First-principles data

At the PBEsol on rescaled r2SCAN geometries level, a free-standing 0.8 nm diameter [110] nanowire of OsAl (Pm-3m) (16 atoms per repeat, as Al8Os8, 300 K, current along the wire) (remark: not checked against measurements; partly reconstructed from the ideal cut; functionals differ widely on its moments; its moments gain little, and may vanish with more k-points) shows a ballistic conductance for a Fermi level shift of -0.2 eV of 5.05 G₀, a ballistic conductance for a Fermi level shift of -0.1 eV of 5.16 G₀, a ballistic conductance for a Fermi level shift of +0.1 eV of 4.45 G₀ and a ballistic conductance for a Fermi level shift of +0.2 eV of 3.57 G₀.